Relaxed structures from a DFT study of these cases:
- C on O's site with added F near the interface of amorphous HfO2 on amorphous InGaZnO4
- C on O's site near the interface of amorphous HfO2 on amorphous InGaZnO4

They can include metastable forms and reference structures, such as a clean host or a free molecule. Learned potentials proposed many of the starting structures, and made any amorphous part.

A periodic cell (CFGa20Hf40In20O159Zn20, net moment 1 μB), relaxed in HSE06:
261
Lattice="11 0 0 0 11 0 0 0 26.3517" pbc="T T T"
O 7.913 1.083 0.049
O 6.055 8.422 0.095
In 1.718 9.342 0.229
O 4.329 5.749 0.443
O 5.2 0.096 0.477
Ga 0.832 4.339 0.726
O 3.423 8.302 0.674
O 10.365 5.607 0.846
In 9.589 2.104 0.941
Zn 5.243 2.033 1.032
O 0.191 7.978 1.119
O 7.66 9.786 1.503
Zn 6.969 7.484 1.577
O 7.173 5.409 1.692
In 4.848 9.566 1.811
In 1.892 1.033 1.933
In 9.702 9.552 1.868
O 0.757 10.289 1.85
O 0.746 2.824 1.978
O 1.82 5.363 1.985
Zn 7.288 0.597 2.063
O 3.649 2.142 2.207
Ga 8.993 5.494 2.194
In 3.626 6.602 2.23
O 8.774 7.435 2.29
O 6.633 2.402 2.398
Ga 0.64 6.774 2.457
O 9.289 0.811 2.639
O 9.235 3.65 2.618
O 5.354 7.742 2.768
O 3.219 10.438 2.823
Zn 2.952 3.777 2.88
Zn 6.221 4.194 2.952
O 1.982 7.815 3.109
O 5.86 10.83 3.364
O 4.51 4.862 3.454
O 10.451 5.914 3.606
Ga 1.648 9.606 3.559
Zn 4.258 0.926 3.712
In 0.103 3.847 3.783
Zn 8.189 2.443 3.896
O 10.312 9.257 3.911
O 1.235 0.587 4.089
In 9.11 7.572 4.499
In 10.208 0.33 4.586
O 1.99 3.993 4.561
O 7.659 5.957 4.553
In 5.798 7.157 4.731
Ga 6.861 10.354 4.799
O 3.689 6.796 4.902
O 7.291 8.623 4.939
O 10.153 2.604 5.124
O 6.781 3.253 5.056
O 8.188 0.645 5.195
O 3.757 1.706 5.391
O 2.087 9.401 5.407
In 3.634 4.799 5.533
Ga 7.256 4.789 5.924
In 2.053 0.581 6.073
Zn 5.452 2.126 6.084
Ga 3.023 7.982 6.089
O 5.983 0.073 6.257
O 5.626 5.582 6.298
O 9.922 7.447 6.435
O 10.998 10.693 6.456
O 4.78 8.438 6.655
Zn 0.408 8.734 6.714
Ga 10.605 2.974 6.879
Ga 7.737 0.895 7.071
O 0.093 4.691 7.263
O 1.839 7.336 7.309
O 8.331 4.825 7.421
Ga 4.93 10.103 7.425
O 1.004 1.897 7.496
O 3.292 4.41 7.547
Ga 9.789 5.996 7.504
O 9.187 2.102 7.739
O 6.483 2.163 7.744
Zn 5.578 6.953 7.696
O 3.196 10.669 7.662
O 8.509 10.467 7.918
Zn 1.734 5.533 8.035
In 10.412 0.284 8.388
O 7.181 7.255 8.687
O 0.667 9.427 8.74
O 5.863 10.386 8.932
Zn 2.063 2.345 9.012
In 7.811 3.345 8.972
Ga 4.228 4.51 9.227
O 4.499 6.407 9.184
O 10.394 6.463 9.24
In 7.61 9.173 9.226
Ga 2.41 10.011 9.231
Zn 5.449 1.306 9.454
O 3.912 2.692 9.603
Ga 10.996 8.159 9.905
O 1.94 0.554 10.021
O 6.121 4.464 9.976
O 3.651 8.91 10.031
O 2.38 5.397 10.055
O 9.87 0.784 10.286
O 7.065 1.923 10.415
O 9.353 8.723 10.393
In 6.326 6.587 10.52
Ga 3.18 7.109 10.469
O 9.07 3.871 10.601
Ga 9.651 5.603 10.706
O 1.21 2.834 10.777
O 4.769 0.526 11.138
O 1.435 7.934 11.051
O 6.544 8.792 11.082
Zn 0.452 0.934 11.306
Ga 4.906 9.721 11.253
In 8.213 0.663 11.542
In 3.175 1.744 11.556
Ga 1.659 4.416 11.555
O 8.19 6.317 11.566
Zn 6.667 3.355 11.723
O 4.54 6.662 11.761
O 0.018 5.294 11.909
O 3.37 3.894 12.208
In 8.729 8.284 12.391
O 1.403 10.432 12.543
In 9.8 3.312 12.569
O 9.107 10.249 12.654
Ga 4.357 5.248 12.884
Ga 1.32 8.408 12.926
O 4.283 9.258 12.943
O 7.939 2.224 12.988
C 2.196 0.369 13.14
O 10.757 1.591 13.123
F 6.579 0.024 13.178
O 6.092 4.521 13.164
O 10.623 7.687 13.308
O 2.145 6.733 13.451
O 1.068 3.902 13.631
Zn 7.67 5.788 13.654
O 7.386 7.666 13.796
Zn 5.734 8.433 13.797
O 9.381 4.753 13.983
Zn 10.224 10.808 14.002
Hf 0.309 5.819 14.096
Zn 3.413 10.278 14.359
Hf 1.373 2.074 14.462
Hf 7.164 1.17 14.746
O 4.278 5.627 14.72
O 1.869 8.855 14.797
O 5.493 2.366 15.214
Hf 3.058 7.235 15.329
O 8.696 0.054 15.366
O 0.446 0.235 15.473
Hf 5.615 4.346 15.469
O 4.775 8.345 15.529
O 7.299 5.287 15.636
O 2.803 2.576 15.842
O 8.35 2.557 15.77
O 1.683 5.753 15.815
O 0.106 2.716 15.931
O 10.25 6.109 15.863
O 5.899 10.945 15.888
Hf 9.12 4.434 16.163
O 3.15 10.792 16.223
Hf 9.816 1.227 16.556
Hf 4.417 1.27 16.671
Hf 1.254 9.76 16.739
O 7.501 7.904 16.974
Hf 5.956 9.196 17.066
O 2.384 7.908 17.197
O 10.77 8.294 17.181
O 5.359 4.465 17.403
Hf 0.591 6.447 17.428
Hf 1.68 3.334 17.478
O 10.824 4.362 17.598
O 10.214 10.647 17.785
O 8.28 4.737 17.954
O 5.832 1.624 18.1
O 5.123 7.605 18.112
Hf 6.733 6.2 18.216
Hf 8.977 8.76 18.158
O 9.235 2 18.33
O 3.403 2.336 18.308
O 7.477 10.15 18.356
O 2.042 5.143 18.541
O 2.003 10.291 18.471
O 4.828 10.172 18.561
O 0.936 2.004 18.704
Hf 3.47 8.596 19.076
Hf 5.183 3.329 19.211
Hf 9.79 3.793 19.283
O 10.562 6.169 19.315
O 8.12 7.242 19.302
Hf 6.248 0.349 19.75
Hf 9.793 0.463 19.675
O 1.635 7.8 19.736
Hf 2.522 0.881 19.751
O 5.787 5.381 19.77
O 9.972 9.175 19.929
O 6.78 2.595 20.249
O 4.516 1.348 20.421
Hf 1.352 5.797 20.365
O 8.586 4.776 20.505
O 8.112 0.13 20.74
O 0.545 0.256 20.703
O 0.354 4.096 20.737
O 4.21 7.687 20.727
O 2.949 9.99 20.669
O 9.704 2.23 20.763
O 4.109 3.902 20.823
Hf 9.237 6.636 20.956
Hf 0.771 9.17 21.066
O 2.247 2.079 21.416
O 5.981 9.995 21.466
Hf 4.633 5.79 21.623
O 0.119 7.072 21.75
Hf 7.513 3.633 21.808
Hf 0.356 2.311 21.914
O 7.951 7.848 21.9
O 2.504 5.963 21.986
O 6.469 5.278 22.316
Hf 4.167 9.273 22.294
Hf 7.896 9.809 22.346
Hf 4.107 2.393 22.351
O 10.088 9.603 22.548
O 2.06 8.719 22.621
O 8.889 5.58 22.846
O 4.019 0.278 22.869
O 6.152 2.493 22.93
O 5.074 7.439 23.124
O 8.745 2.89 23.244
O 4.124 4.335 23.235
O 0.585 0.866 23.47
Hf 1.508 6.99 23.452
O 0.407 3.447 23.562
Hf 7.214 6.774 23.593
O 8.506 0.155 23.96
O 7.24 8.83 24.081
O 3.247 2.162 24.324
Hf 9.67 4.439 24.368
Hf 10.381 10.446 24.368
O 3.951 9.313 24.524
O 6.117 0.355 24.589
Hf 7.342 2.004 24.57
O 0.057 6.058 24.572
O 2.921 6.378 24.703
Hf 4.123 0.285 24.892
O 5.865 5.888 24.916
O 0.602 8.66 24.891
Hf 1.189 2.076 25.025
Hf 3.956 4.379 25.197
O 8.48 6.416 25.232
Hf 4.545 7.449 25.34
O 8.164 3.671 25.537
O 5.507 3.118 25.793
Hf 7.26 10.046 25.781
O 10.805 0.787 25.93
O 10.686 3.319 25.944
Hf 10.142 7.311 25.854
O 9.289 9.276 25.865
O 2.208 3.723 26.008
O 2.379 0.408 26.129
Zn 6.76 4.798 26.265

A periodic cell (CFGa20Hf40In20O159Zn20, charge -1), relaxed in HSE06:
261
Lattice="11 0 0 0 11 0 0 0 26.3517" pbc="T T T"
O 7.916 1.084 0.048
O 6.059 8.422 0.098
In 1.724 9.342 0.229
O 4.338 5.75 0.442
O 5.204 0.097 0.475
Ga 0.839 4.342 0.727
O 3.427 8.299 0.673
In 9.588 2.11 0.937
O 10.373 5.612 0.852
Zn 5.245 2.035 1.029
O 0.193 7.982 1.119
O 7.666 9.789 1.503
Zn 6.971 7.481 1.58
O 7.178 5.408 1.694
In 4.851 9.564 1.806
O 0.759 10.292 1.849
In 1.892 1.034 1.932
In 9.706 9.557 1.868
O 0.753 2.829 1.982
O 1.826 5.367 1.984
Zn 7.291 0.601 2.057
O 3.651 2.139 2.205
Ga 8.997 5.497 2.196
In 3.633 6.598 2.234
O 8.778 7.438 2.29
O 6.64 2.406 2.386
Ga 0.643 6.774 2.455
O 9.292 0.821 2.643
O 9.241 3.653 2.62
O 5.358 7.744 2.772
O 3.221 10.435 2.819
Zn 2.956 3.773 2.883
Zn 6.228 4.193 2.962
O 1.983 7.819 3.106
O 5.862 10.834 3.355
O 4.511 4.856 3.451
O 10.455 5.916 3.607
Ga 1.65 9.608 3.563
Zn 4.254 0.919 3.713
In 0.104 3.847 3.791
Zn 8.197 2.436 3.893
O 10.312 9.263 3.91
O 1.242 0.585 4.092
O 7.658 5.962 4.547
In 9.111 7.575 4.497
In 10.215 0.331 4.597
O 1.992 3.993 4.559
In 5.794 7.165 4.742
Ga 6.865 10.358 4.79
O 3.682 6.788 4.89
O 7.294 8.628 4.931
O 6.78 3.259 5.033
O 10.163 2.6 5.133
O 8.191 0.644 5.197
O 3.755 1.704 5.388
O 2.091 9.398 5.407
In 3.631 4.796 5.543
Ga 7.256 4.789 5.914
In 2.054 0.579 6.089
Zn 5.456 2.118 6.074
Ga 3.016 7.97 6.084
O 5.975 0.068 6.238
O 5.626 5.581 6.289
O 9.922 7.446 6.427
O 0.003 10.699 6.465
O 4.782 8.416 6.641
Zn 0.406 8.734 6.727
Ga 10.614 2.964 6.896
Ga 7.748 0.88 7.082
O 0.094 4.688 7.26
O 1.833 7.319 7.297
O 8.333 4.821 7.406
Ga 4.934 10.085 7.409
O 1.014 1.892 7.516
Ga 9.791 5.993 7.498
O 3.291 4.412 7.55
O 9.193 2.093 7.746
O 6.494 2.159 7.718
Zn 5.565 6.931 7.712
O 3.202 10.651 7.665
O 8.533 10.455 7.921
Zn 1.732 5.522 8.059
In 10.428 0.285 8.421
O 7.179 7.236 8.686
O 0.671 9.417 8.726
O 5.897 10.376 8.888
In 7.796 3.347 8.965
Zn 2.058 2.308 9.069
O 4.49 6.381 9.191
O 10.394 6.482 9.223
In 7.616 9.156 9.223
Ga 2.418 9.99 9.241
Ga 4.198 4.484 9.26
Zn 5.44 1.288 9.433
O 3.916 2.657 9.597
Ga 0 8.168 9.911
O 1.925 0.511 10.048
O 6.109 4.449 9.99
O 3.665 8.879 10.012
O 2.373 5.37 10.075
O 9.883 0.783 10.316
O 7.059 1.914 10.386
O 9.361 8.739 10.403
In 6.324 6.572 10.532
Ga 3.172 7.086 10.485
O 9.071 3.897 10.55
Ga 9.655 5.626 10.693
O 1.185 2.82 10.78
O 1.444 7.944 11.04
O 4.787 0.472 11.09
O 6.541 8.766 11.069
Ga 4.901 9.676 11.266
Zn 0.456 0.96 11.379
In 8.196 0.664 11.534
In 3.19 1.633 11.632
Ga 1.659 4.366 11.605
O 8.195 6.328 11.566
Zn 6.588 3.333 11.713
O 4.537 6.641 11.764
O 0.002 5.299 11.899
O 3.427 3.857 12.165
In 8.726 8.301 12.401
In 9.692 3.346 12.53
O 9.017 10.273 12.71
O 1.177 10.438 12.679
Ga 4.353 5.228 12.891
Ga 1.321 8.466 12.922
O 4.256 9.212 12.941
O 7.851 2.236 12.959
F 6.493 0.013 13.18
C 2.083 0.501 13.231
O 10.649 1.686 13.157
O 6.102 4.533 13.175
O 10.625 7.71 13.296
O 2.146 6.778 13.44
O 1.151 3.981 13.588
Zn 7.673 5.803 13.686
O 7.381 7.674 13.799
Zn 5.728 8.444 13.812
Zn 10.362 10.798 13.897
O 9.385 4.762 13.986
Hf 0.317 5.85 14.074
Zn 3.374 10.393 14.253
Hf 1.328 2.131 14.437
Hf 7.148 1.141 14.732
O 4.275 5.607 14.726
O 1.877 8.87 14.817
O 5.46 2.359 15.204
O 8.681 0.04 15.338
Hf 3.074 7.255 15.314
O 0.426 0.266 15.521
Hf 5.641 4.336 15.456
O 4.813 8.31 15.548
O 7.324 5.28 15.66
O 8.291 2.549 15.763
O 1.692 5.784 15.802
O 2.75 2.565 15.882
O 10.991 2.773 15.921
O 10.261 6.1 15.862
O 5.898 10.945 15.907
Hf 9.173 4.387 16.157
O 3.179 10.765 16.209
Hf 9.777 1.203 16.523
Hf 4.398 1.271 16.658
Hf 1.29 9.78 16.706
O 7.517 7.907 16.969
Hf 5.963 9.192 17.067
O 2.411 7.908 17.203
O 10.79 8.309 17.174
O 5.373 4.455 17.396
Hf 0.609 6.463 17.412
Hf 1.673 3.33 17.495
O 10.851 4.386 17.623
O 10.17 10.647 17.801
O 8.312 4.721 17.952
O 5.82 1.617 18.1
O 5.145 7.6 18.125
Hf 8.993 8.767 18.149
Hf 6.756 6.189 18.186
O 9.24 2.01 18.324
O 3.401 2.338 18.325
O 7.473 10.143 18.367
O 2.066 5.149 18.545
O 2.014 10.3 18.466
O 4.833 10.161 18.578
O 0.931 2.003 18.725
Hf 3.48 8.592 19.065
Hf 5.189 3.329 19.197
Hf 9.788 3.793 19.275
O 10.577 6.191 19.32
O 8.13 7.235 19.29
Hf 6.249 0.344 19.739
Hf 9.794 0.475 19.668
Hf 2.526 0.877 19.75
O 1.647 7.806 19.743
O 5.805 5.376 19.758
O 9.978 9.156 19.939
O 6.786 2.594 20.241
O 4.52 1.341 20.43
Hf 1.359 5.799 20.354
O 8.601 4.785 20.514
O 8.116 0.13 20.739
O 0.544 0.258 20.707
O 0.363 4.099 20.739
O 4.22 7.686 20.728
O 2.948 9.986 20.674
O 9.697 2.24 20.769
O 4.122 3.902 20.82
Hf 9.247 6.652 20.941
Hf 0.779 9.17 21.061
O 2.252 2.08 21.421
O 5.985 9.994 21.474
Hf 4.646 5.789 21.607
Hf 7.52 3.63 21.793
O 0.128 7.077 21.757
Hf 0.359 2.318 21.905
O 7.95 7.852 21.895
O 2.514 5.961 21.98
Hf 4.113 2.391 22.343
O 6.479 5.277 22.312
Hf 4.173 9.27 22.289
Hf 7.901 9.812 22.341
O 2.066 8.719 22.628
O 10.089 9.604 22.555
O 4.019 0.277 22.871
O 6.159 2.491 22.927
O 8.9 5.597 22.853
O 5.082 7.438 23.125
O 8.745 2.899 23.245
O 4.132 4.334 23.231
Hf 1.515 6.986 23.44
O 0.587 0.871 23.471
O 0.408 3.449 23.561
Hf 7.223 6.774 23.587
O 8.508 0.161 23.962
O 7.25 8.83 24.084
O 3.252 2.164 24.325
Hf 9.673 4.446 24.364
Hf 10.385 10.45 24.366
O 3.959 9.312 24.526
O 6.121 0.357 24.589
Hf 7.345 2.008 24.566
O 0.067 6.059 24.578
O 2.93 6.375 24.701
Hf 4.127 0.285 24.889
O 5.875 5.887 24.915
O 0.605 8.666 24.894
Hf 1.191 2.081 25.021
Hf 3.961 4.379 25.191
O 8.486 6.418 25.238
Hf 4.552 7.447 25.336
O 8.173 3.67 25.543
O 5.514 3.118 25.79
Hf 7.264 10.047 25.778
O 10.808 0.796 25.933
O 10.692 3.327 25.946
Hf 10.149 7.314 25.853
O 9.293 9.281 25.867
O 2.214 3.726 26.007
O 2.383 0.408 26.128
Zn 6.765 4.799 26.266

A periodic cell (Ga20Hf40In20O160Zn20), relaxed in r2SCAN:
260
Lattice="11 0 0 0 11 0 0 0 26.3517" pbc="T T T"
O 7.915 1.031 0.012
Zn 6.768 4.82 -0.001
O 6.067 8.414 0.138
In 1.777 9.343 0.267
O 5.205 0.107 0.412
O 4.509 5.65 0.385
Ga 0.897 4.451 0.71
O 3.445 8.218 0.723
O 10.352 5.63 0.804
In 9.462 2.251 0.858
Zn 5.248 2.042 1.025
O 0.261 7.972 1.256
O 7.72 9.782 1.494
Zn 6.982 7.587 1.684
O 7.2 5.502 1.77
In 4.837 9.601 1.784
In 1.911 1.122 1.868
O 1.881 5.586 1.904
In 9.741 9.565 1.924
O 0.766 10.345 1.868
Zn 7.324 0.638 1.975
O 0.931 3.017 2.03
In 3.814 6.495 2.145
O 3.7 2.186 2.209
O 6.762 2.52 2.195
Ga 9.051 5.587 2.168
O 8.763 7.494 2.437
O 9.294 3.739 2.567
O 9.243 0.953 2.72
Ga 0.763 6.876 2.681
Zn 2.833 3.797 2.819
O 3.223 10.548 2.753
O 5.324 7.808 2.866
Zn 6.244 4.197 2.983
O 5.902 10.955 3.165
O 4.478 4.793 3.348
O 2.03 7.898 3.553
Ga 1.655 9.833 3.598
O 10.439 5.989 3.663
Zn 4.276 0.99 3.786
Zn 8.253 2.488 3.792
In 0.035 3.87 3.823
O 10.353 9.332 3.994
O 1.211 0.778 4.07
O 1.878 4.298 4.491
In 9.055 7.643 4.599
In 10.19 0.386 4.689
Ga 6.809 10.531 4.696
O 6.899 3.344 4.892
In 5.765 7.409 4.911
O 7.299 8.824 4.896
O 7.417 6.134 5.026
O 10.062 2.598 5.142
O 3.904 6.523 5.211
O 3.733 2.183 5.338
O 2.437 9.755 5.303
O 8.162 0.571 5.434
In 3.688 4.405 5.464
Ga 2.802 7.965 5.484
O 5.413 0.26 5.655
Zn 5.607 2.24 6.046
In 2.09 0.777 6.081
Ga 7.123 4.707 6.145
O 4.678 8.557 6.468
O 0.115 10.819 6.531
O 9.699 7.608 6.588
O 5.396 4.471 6.813
O 1.598 7.478 6.763
Zn 0.213 8.896 6.82
Ga 10.554 3.003 6.881
O 10.907 4.795 6.965
Ga 4.849 10.283 7.073
Zn 1.621 5.678 7.168
Ga 7.931 0.763 7.308
O 1.024 2.047 7.517
O 2.86 4.321 7.502
Ga 9.676 6.065 7.538
O 8.26 4.862 7.6
O 6.691 2.104 7.666
O 3.259 10.924 7.709
O 9.34 2.1 7.94
Zn 4.906 7.63 8.093
O 8.928 10.504 8.186
O 6.267 10.551 8.213
Ga 4.6 4.353 8.564
O 6.787 7.479 8.589
In 10.762 0.486 8.735
O 0.727 9.374 8.741
Zn 2.137 2.978 8.78
O 4.097 6.15 8.952
In 7.929 3.262 9.094
Zn 5.512 1.198 9.245
O 10.412 6.489 9.225
In 7.709 9.204 9.162
Ga 2.498 10.029 9.163
O 4.095 2.662 9.262
O 3.875 8.812 9.616
O 6.198 4.397 9.701
O 1.711 0.456 9.995
Ga 0.004 8.18 9.965
In 6.59 6.313 10.264
O 6.992 1.843 10.432
Ga 3.331 7.002 10.41
O 9.374 8.821 10.513
O 1.585 3.121 10.616
O 9.972 0.88 10.696
O 9.239 3.786 10.704
Ga 9.898 5.499 10.748
O 4.6 0.284 10.757
O 1.654 7.8 10.765
O 6.797 9.587 11.096
In 3.198 1.75 11.175
Ga 4.88 9.505 11.213
O 8.345 6.332 11.325
O 5.057 7.197 11.393
In 8.114 0.379 11.467
O 3.215 5.494 11.532
Zn 0.618 0.409 11.711
Zn 6.544 3.062 11.855
O 0.294 5.487 11.873
Ga 1.87 4.313 11.993
In 8.606 8.386 12.476
Ga 1.777 8.5 12.538
O 0.374 9.622 12.451
In 9.841 2.957 12.619
Ga 4.655 5.793 12.638
O 3.606 9.147 12.553
O 2.33 0.696 12.825
O 3.307 3.127 12.837
O 6.051 4.564 12.872
O 7.849 1.979 12.969
Zn 7.787 5.61 13.192
O 8.476 10.411 13.326
O 10.965 1.469 13.413
O 7.04 7.368 13.363
O 10.101 7.44 13.498
O 1.959 7.025 13.584
O 0.992 3.932 13.653
O 9.282 4.599 13.817
Zn 10.416 10.488 13.931
Hf 0.199 5.928 14.008
Zn 3.255 10.373 14.016
Hf 2.006 2.159 14.222
O 4.381 5.918 14.455
Hf 7.57 0.968 14.822
Zn 6.589 7.383 15.134
O 2.197 9.103 15.107
O 6.013 2.459 15.208
O 3.292 0.753 15.313
Hf 5.232 4.301 15.38
Hf 3.081 7.344 15.361
O 8.865 2.454 15.597
O 7.047 5.37 15.606
O 4.918 8.332 15.623
O 0.358 10.8 15.559
O 1.693 5.803 15.728
O 3.467 3.278 15.823
O 10.141 5.962 15.844
O 6 10.948 15.808
O 8.783 10.942 15.904
O 0.91 2.297 15.994
Hf 8.873 4.458 16.005
Hf 4.713 1.491 16.486
Hf 10.215 1.186 16.587
O 7.55 7.959 16.8
Hf 1.15 9.535 16.849
Hf 6.011 9.303 17.123
O 10.727 8.105 17.18
Hf 0.564 6.234 17.332
O 2.421 7.766 17.3
Hf 1.893 3.293 17.44
O 10.875 4.158 17.422
O 5.371 4.415 17.381
O 8.267 4.638 17.895
O 10.419 10.547 17.989
O 6.003 1.568 18.1
O 5.225 7.591 18.13
O 3.545 2.216 18.191
Hf 6.692 6.102 18.166
Hf 9.027 8.73 18.168
O 2.308 10.353 18.217
O 9.382 1.939 18.33
O 7.537 10.1 18.445
O 2.065 5.118 18.498
O 4.904 10.138 18.615
O 1.094 2.03 18.785
Hf 3.517 8.543 19.055
Hf 5.273 3.266 19.196
Hf 9.882 3.792 19.205
O 8.131 7.165 19.166
O 10.607 6.021 19.252
Hf 9.803 0.502 19.713
Hf 2.611 0.842 19.668
O 5.839 5.319 19.746
Hf 6.322 0.33 19.784
O 1.66 7.817 19.765
O 9.966 8.83 20.003
O 6.872 2.563 20.252
Hf 1.411 5.781 20.331
O 4.587 1.339 20.392
O 8.655 4.777 20.445
O 2.97 9.951 20.629
O 0.563 0.165 20.654
O 0.453 4.064 20.714
O 4.255 7.633 20.711
O 8.172 0.094 20.8
O 9.723 2.267 20.811
O 4.133 3.864 20.767
Hf 9.293 6.676 20.857
Hf 0.78 9.115 21.114
O 2.312 1.997 21.404
O 6.018 9.96 21.488
Hf 4.694 5.741 21.594
Hf 7.657 3.612 21.79
O 0.172 6.984 21.751
Hf 0.441 2.327 21.892
O 7.97 7.814 21.859
O 2.566 5.909 21.97
Hf 4.157 2.361 22.313
O 6.539 5.23 22.274
Hf 4.196 9.24 22.27
Hf 7.93 9.767 22.378
O 2.106 8.669 22.638
O 10.139 9.545 22.582
O 4.04 0.246 22.841
O 8.965 5.528 22.813
O 6.202 2.467 22.877
O 5.104 7.401 23.108
O 4.19 4.31 23.19
O 8.744 2.906 23.364
Hf 1.583 6.916 23.435
O 0.623 0.86 23.468
O 0.447 3.454 23.549
Hf 7.315 6.715 23.55
O 8.547 0.086 23.977
O 7.27 8.756 24.101
O 3.299 2.171 24.314
Hf 9.698 4.474 24.427
Hf 10.428 10.449 24.388
O 6.156 0.314 24.528
O 3.998 9.28 24.535
Hf 7.283 2.038 24.596
O 0.155 6.039 24.612
O 3.01 6.323 24.709
Hf 4.156 0.266 24.866
O 5.993 5.862 24.877
O 0.674 8.656 24.941
Hf 1.208 2.096 25.017
Hf 4.009 4.318 25.146
O 8.605 6.396 25.187
Hf 4.646 7.412 25.281
O 5.592 3.055 25.708
O 8.238 3.649 25.71
Hf 7.308 10.02 25.758
O 10.799 0.847 25.942
Hf 10.244 7.323 25.887
O 9.345 9.25 25.889
O 10.778 3.368 25.96
O 2.271 3.737 26.016
O 2.394 0.408 26.105
